adlayer of Cp on Rh(100), slab area 1.16 × 10⁻¹⁴ cm² per cell by rev-vdW-DF2 (remark: not checked against measurements) → adsorbate formation energy averaged over the layer, 0.9 nm⁻², with chemical potentials set by CH4(g) and H2(g) 3.15 eV, adsorbate formation energy averaged over the layer, 1.7 nm⁻², with chemical potentials set by CH4(g) and H2(g) 3.20 eV, adsorbate formation energy averaged over the layer, 2.6 nm⁻², with chemical potentials set by CH4(g) and H2(g) 3.33 eV, adsorbate formation energy averaged over the layer, 3.4 nm⁻², with chemical potentials set by CH4(g) and H2(g) 3.39 eV
adlayer of hfac on Al/Cu-terminated η2-CuAl(001) (axes b < c < a), 1.48 nm² cell, hfac: hexafluoroacetylacetonate by r2SCAN+rVV10//rev-vdW-DF2 (remark: not checked against measurements; at best metastable in rev-vdW-DF2; a forced packing, past saturation) → E_form per adsorbate (average), coverage 3.4 nm⁻², gas-phase references H2O, CH4, HF and H2 8.49 eV